DFT results

| Compound | Space group | System | Method | Remark | Result |
|---|---|---|---|---|---|
| gas-phase reaction Zn(NEt2)2 + NH3 → Zn(NH2)(NEt2) + HNEt2 | - | - | CCSD(T)//PBE0-D3(BJ) | not checked against measurements; the saddle lies below the separated products; the barrier from the reactants' complex may be much higher | activation enthalpy at 298 K (one step, from separated reactants) 3.2 kJ/mol |
| NH3/PtSi(011), Si-terminated (axes b < a < c) | - | A = 1.58 nm² | harmonic free energies on optB88-vdW//rev-vdW-DF2 | not checked against measurements; rough, and ignores reactions | equilibrium coverage (200 °C, under 10 Pa of NH3) 0.0 per nm²; equilibrium coverage (300 °C, under 10 Pa of NH3) 0.0 per nm²; equilibrium coverage (400 °C, under 10 Pa of NH3) 0.0 per nm² |
| wurtzite ZnO:La with 4.17% cation-site substitution and 2.08% of cation sites vacant for charge compensation | - | fully relaxed, single Zn45La2O48 SQS, single domain | DFT-r2SCAN | not checked against measurements | piezoelectric constant e33 1.40 C/m²; piezoelectric constant e31 -0.50 C/m²; piezoelectric constant e15 -0.42 C/m²; piezoelectric constant e31,f of a clamped film -1.19 C/m² |
| BN | F-43m | As on N's site, charge +2, no free-carrier scattering | HSE06 (partly with r2SCAN force constants) + T-matrix and Boltzmann transport | the same calculation in r2SCAN missed its lab check on dopants that give free carriers; the defect's scattering is probably a little low; rough, as it's largely extrapolated to long waves; rough, as its electronic state depends on the k-points; the force constants are rough | lattice thermal conductivity at 300 K (1e21 defects/cm³) 81.4 W/(m K) |
| CH3CH(CH3)OH adsorbed on Si/Ti-terminated C54-TiSi2(131) (axes a < b < c) | - | - | detailed balance with unit sticking on RPBE//rev-vdW-DF2 | the same calculation in rev-vdW-DF2 missed its lab check on binding energies | log10 of the desorption rate constant in s⁻¹ (200 °C) 9.0; log10 of the desorption rate constant in s⁻¹ (300 °C) 10.2; log10 of the desorption rate constant in s⁻¹ (400 °C) 11.0 |
| bare W(110) | - | reaction MoCl5 → MoCl4* + Cl* at a full inhibitor layer of 1-hexyne (bound by BuCCH → C6H9* + ½ H2; 5.4 per nm²), less one molecule per cell,, 1.48 nm² cell | r2SCAN+rVV10 | not checked against measurements; an unconfirmed saddle; other bonds change too; the adsorbed precursor is ionized, so this holds only at about one per cell; the inhibitors move aside, over an unknown barrier; the top may be a constrained point on the way into the layer | activation barrier (from the adsorbed state) 0.46 eV |
| AlN (wurtzite), B content 16.7% of cation sites | - | film orientation (0001), -1% biaxial strain, single quasi-random Al40B8N48 supercell, mono-domain | r2SCAN+rVV10 | not checked against measurements; functionals disagree widely | piezoelectric constant e33 0.75 C/m² |
| CsCl-type RhAl(110) under a thin melt-quenched TiN layer | - | layer of 44 atoms per nm², mean of 2 samples, 100 Å² surface cell | DFT-r2SCAN | a learned potential made the layer | mean Al-N bond length between added atoms and the substrate 2.16 Å; mean Al-Ti bond length between added atoms and the substrate 3.04 Å; mean Rh-N bond length between added atoms and the substrate 2.32 Å; mean Rh-Ti bond length between added atoms and the substrate 2.83 Å |